DFT results

## cubic ZnS(100) on a t-ZrO2(100) substrate
r2SCAN+rVV10 with HSE06 band edges results
valence offset (film less substrate): 2.15 eV
conduction offset (film less substrate): -0.143 eV

## MgCl2(0001) on an ε-GaSe(0001) substrate
r2SCAN+rVV10 with HSE06 band edges results
valence offset (film less substrate): -3.57 eV
conduction offset (film less substrate): 1.65 eV

## Bi2O3(010) on a Nb2O5(100) substrate
r2SCAN+rVV10 with HSE06 band edges results
valence offset (film less substrate): 0.977 eV
conduction offset (film less substrate): -0.0692 eV

## CaF2(110) on an ilmenite-type CaSnO3(01-12) substrate
r2SCAN+rVV10 with HSE06 band edges results
valence offset (film less substrate): -2.52 eV
conduction offset (film less substrate): 2.17 eV

## Fm-3m NaBr(110) on I-42d AgInSe2(110)
r2SCAN+rVV10 with HSE06 band edges results
valence offset (film less substrate): -1.96 eV
conduction offset (film less substrate): 2.50 eV

## Sr2TiO4(001) on a CaHI(001) substrate
r2SCAN+rVV10 with HSE06 band edges results
valence offset (film less substrate): 1.74 eV
conduction offset (film less substrate): 1.36 eV

## TiO2(112) [I41/amd] on a Ca3Ti2O7(100) substrate, coincidence cell 2
r2SCAN+rVV10 with HSE06 band edges results
valence offset (film less substrate): 0.741 eV
conduction offset (film less substrate): 0.301 eV

## Pm-3m RbCaF3(100) on Amm2 BaTiO3(100)
r2SCAN+rVV10 with HSE06 band edges results
valence offset (film less substrate): -2.41 eV
conduction offset (film less substrate): 2.79 eV

## Fm-3m NaCl(110) on Pmc21 AlGaN2(100) [wurtzite (11-20)]
r2SCAN+rVV10 with HSE06 band edges results
valence offset (film less substrate): -2.74 eV
conduction offset (film less substrate): -0.443 eV

## BaS(100) on a Ba5Sb4(100) substrate, coincidence cell 2
r2SCAN+rVV10 with HSE06 band edges results
valence offset (film less substrate): -1.91 eV
conduction offset (film less substrate): 0.438 eV

## LiCl(100) on a CuBr(100) substrate
r2SCAN+rVV10 with HSE06 band edges results
valence offset (film less substrate): -2.59 eV
conduction offset (film less substrate): 3.12 eV

## MgS(100) on a t-HfO2(101) substrate, coincidence cell 4
r2SCAN+rVV10 with HSE06 band edges results
valence offset (film less substrate): 1.97 eV
conduction offset (film less substrate): -0.502 eV

## I-42m Cu2HgGeS4(001) on I-42m Cu2CdGeSe4(001)
r2SCAN+rVV10 with HSE06 band edges results
valence offset (film less substrate): -0.241 eV
conduction offset (film less substrate): 0.0143 eV

## NaCl(100) on a GaP(100) substrate
r2SCAN+rVV10 with HSE06 band edges results
valence offset (film less substrate): -3.36 eV
conduction offset (film less substrate): 1.11 eV

## GeSe(100) on a cubic HfO2(110) substrate
r2SCAN+rVV10 with HSE06 band edges results
valence offset (film less substrate): 2.67 eV
conduction offset (film less substrate): -1.43 eV

## Fm-3m NaBr(100) on P-421m BaS3(100)
r2SCAN+rVV10 with HSE06 band edges results
valence offset (film less substrate): -1.45 eV
conduction offset (film less substrate): 1.44 eV

## CaF2(110) on an AlGaAs2(100) [zincblende (110)] substrate
r2SCAN+rVV10 with HSE06 band edges results
valence offset (film less substrate): -5.95 eV
conduction offset (film less substrate): 1.79 eV

## LaScO3(001) on a PbS(110) substrate
r2SCAN+rVV10 with HSE06 band edges results
valence offset (film less substrate): -2.26 eV
conduction offset (film less substrate): 3.14 eV

## NaBr(100) on a GaAs(110) substrate
r2SCAN+rVV10 with HSE06 band edges results
valence offset (film less substrate): -2.29 eV
conduction offset (film less substrate): 1.74 eV

## NbBO4(110) on a BaHBr(101) substrate
r2SCAN+rVV10 with HSE06 band edges results
valence offset (film less substrate): -2.72 eV
conduction offset (film less substrate): -2.49 eV

## P-3m1 MgBr2(0001) on R-3m LaCuO2(01-12)
r2SCAN+rVV10 with HSE06 band edges results
valence offset (film less substrate): -2.67 eV
conduction offset (film less substrate): -1.03 eV

## BeF2(10-10) on a MnPS3(001) substrate
r2SCAN+rVV10 with HSE06 band edges results
valence offset (film less substrate): -5.72 eV
conduction offset (film less substrate): 2.36 eV

## Fm-3m NaBr(110) on R-3m RbYS2(10-14), fit 2
r2SCAN+rVV10 with HSE06 band edges results
valence offset (film less substrate): -1.82 eV
conduction offset (film less substrate): 0.301 eV

## Pm-3m KMgF3(100) on R-3m NaLuS2(10-14)
r2SCAN+rVV10 with HSE06 band edges results
valence offset (film less substrate): -4.19 eV
conduction offset (film less substrate): 2.36 eV

## BaSnO3(100) on a cubic CuI(100) substrate, coincidence cell 2
r2SCAN+rVV10 with HSE06 band edges results
valence offset (film less substrate): -1.51 eV
conduction offset (film less substrate): -1.48 eV

## TaRuSb(100) on a ZnGa2Te4(100) substrate
r2SCAN+rVV10 with HSE06 band edges results
valence offset (film less substrate): -0.259 eV
conduction offset (film less substrate): -0.551 eV

## Ge3N4(10-10) on a Ge(110) substrate
r2SCAN+rVV10 with HSE06 band edges results
valence offset (film less substrate): -1.38 eV
conduction offset (film less substrate): 1.77 eV

## SnS(100) on a hexagonal MoTe2(0001) substrate
r2SCAN+rVV10 with HSE06 band edges results
valence offset (film less substrate): 0.364 eV
conduction offset (film less substrate): 0.384 eV

## Fm-3m LiI(110) on P-3m1 AgScSe2(10-10)
r2SCAN+rVV10 with HSE06 band edges results
valence offset (film less substrate): -1.77 eV
conduction offset (film less substrate): 1.84 eV

## SnS(100) on a Si(111) substrate
r2SCAN+rVV10 with HSE06 band edges results
valence offset (film less substrate): -0.287 eV
conduction offset (film less substrate): -0.174 eV

## TiO2(100) [P42/mnm] on an YNbO4(010) substrate
r2SCAN+rVV10 with HSE06 band edges results
valence offset (film less substrate): 0.525 eV
conduction offset (film less substrate): -1.28 eV

## Fd-3m ZnAl2O4(100) on C2/m Al2O3(100)
r2SCAN+rVV10 with HSE06 band edges results
valence offset (film less substrate): -2.17 eV
conduction offset (film less substrate): -2.77 eV